Calculated properties

We ran r²SCAN on CdBeO$_{2}$ in P$\bar{4}$2$_{1}$m, no. 113 and found that its theoretical band gap is 0.00 eV.
We ran r²SCAN+U on PtTiF$_{4}$ in Pmma, no. 51 and found that its largest atomic moment is 0.59 μB, its magnetisation is 0.07 T, its size of the spin polarisation at Fermi level is 86 % and its lead of parallel spins over the best other order is 6 meV per magnetic atom.
When LiFe$_{3}$Mo$_{2}$O$_{8}$ in C2/m, no. 12 is calculated with r²SCAN+U, the volume is 11.1 Å³/atom.
When CaRuSiO$_{5}$ in C2/c, no. 15 is calculated with r²SCAN, the bulk modulus is 137 GPa.
When ZnWS4 in I-4 is calculated with r²SCAN+rVV10, the energy of formation is -0.54 eV/atom.
We ran r²SCAN on ZrNH in F$\bar{4}$3m, no. 216 and found that its relative energy of the ZrBeSi-type form is 60 meV per atom.
When MoCrRh5Pt in Amm2 is calculated with r²SCAN, the bulk modulus is 263 GPa.
We ran r²SCAN on W$_{3}$SiN$_{6}$ in P2$_{1}$, no. 4 and found that its density is 10.20 g/cm³, its energy above competing phases is 47 meV/atom and its cohesive energy is 6.42 eV/atom.
We ran r²SCAN+rVV10 on CoSb2Te5 in P3 and found that its volume is 29.4 Å³/atom.
We ran r²SCAN on AgAl$_{3}$O$_{5}$ in C2/m, no. 12 and found that its density is 5.01 g/cm³ and its cohesive energy is 5.84 eV/atom.
When GaNbWS$_{5}$ in P6$_{3}$mc, no. 186 is calculated with r²SCAN+rVV10, the energy of formation is -0.93 eV/atom.
When CoFeIn$_{2}$AlO$_{7}$ in P6$_{3}$mc, no. 186 is calculated with r²SCAN+U, the shear modulus is 69 GPa and the Young's modulus is 184 GPa.
We ran r²SCAN+DMFT at 600 K with a fixed double counting on Lu$_{3}$FeCo$_{2}$C$_{3}$ in P4$_{2}$/mmc, no. 131 (double counting: fixed, bands: r2scan, kelvin: 600) and found that its magnetic ions' share of the states at the poorer edge of the gap by DMFT, taken as 0 if there is no gap or a wide band sets it is 0.00 %.
When AlSnTaO$_{6}$ in P2, no. 3 is calculated with r²SCAN+rVV10, the theoretical band gap is 3.46 eV.
We ran r²SCAN on Ti3SiC2 in P63/mmc and found that its density is 4.51 g/cm³, its energy above competing phases is -9 meV/atom, its cohesive energy is 6.59 eV/atom and its states at Fermi level is 0.36 per eV per atom. Experimentally, it has a density of 4.4 g/cm³.
When Ba$_{4}$MnFeTa$_{2}$O$_{12}$ in P4$_{2}$/mmc, no. 131 is calculated with r²SCAN, the net moment is 0.00 μB/atom.
When CoThCl$_{6}$ in P2$_{1}$/c, no. 14 is calculated with r²SCAN+U+rVV10, the volume is 25.8 Å³/atom.
We ran LDA on Pd$_{3}$Tl in P6$_{3}$/mmc, no. 194 and found that its net moment is 0.00 μB/atom.
We ran r²SCAN, by a search for non-collinear orders on L12 Mn3Ge in Pm-3m and found that its net moment with spins free to turn is 3.68 μB per formula unit.
We ran r²SCAN on ScV$_{2}$Re$_{3}$C$_{4}$ in P6$_{3}$/mmc, no. 194 and found that its net moment is 0.00 μB/atom.
When D8m Mo$_{5}$Si$_{3}$(100) is calculated with r²SCAN, the work function is 4.07 eV.
We ran r²SCAN+rVV10 on ScGaSb$_{2}$ in R3m, no. 160 and found that its net moment is 0.00 μB/atom.
When HfMnNiZn$_{2}$Ge$_{4}$ in P3m1, no. 156 is calculated with r²SCAN, the volume is 18.1 Å³/atom.
When Fe$_{13}$Sn$_{3}$ in Pm$\bar{3}$m, no. 221 is calculated with r²SCAN, the bulk modulus is 142 GPa.
When Si$_{2}$O$_{3}$I$_{2}$ in C2, no. 5 is calculated with HSE, the theoretical band gap is 5.32 eV.
We ran r²SCAN on GaHfBO$_{5}$ in P2$_{1}$/c, no. 14 and found that its density is 6.70 g/cm³ and its cohesive energy is 6.53 eV/atom.
When Rb$_{2}$PdCr$_{2}$Te$_{2}$Se$_{2}$ in Fmm2, no. 42 is calculated with HSE, the mean altermagnetic splitting in HSE06 is 0.109 eV.
When MnCr$_{5}$N$_{3}$ in Cm, no. 8 is calculated with GGA-PBEsol, the largest atomic moment is 1.33 μB, the magnetisation is 0.14 T, the size of the spin polarisation at Fermi level is 6 % and the lead of parallel spins over the best other order is 10 meV per magnetic atom.
When Ca$_{2}$MgZnAs$_{2}$Cl$_{2}$ in P2$_{1}$/m, no. 11 is calculated with HSE, the theoretical band gap is 1.97 eV.
When PdTaBO$_{6}$ in P4$_{2}$/m, no. 84 is calculated with r²SCAN, the energy of formation is -1.79 eV/atom.
When MnFe$_{3}$F$_{10}$ in C2/m, no. 12 is calculated with r²SCAN+U, the energy of formation is -2.65 eV/atom.
We ran r²SCAN+U on hematite (Fe$_{2}$O$_{3}$) and found that its lead of the best altermagnetic order over the best other is 69.9 meV per magnetic atom.